formula	system	functional	remark	out-of-plane electronic polarizability per area over ε0 (slope of the potential step against the field) [Å]
α-In2Se3-type monolayer of Al2Se3 in its polar form	4-coordinated metal at the bottom, 6-coordinated metal on top, out-of-plane field D/ε0, positive up, clamped ions	HSE06 on r2SCAN+rVV10 geometries	not checked against measurements	7.80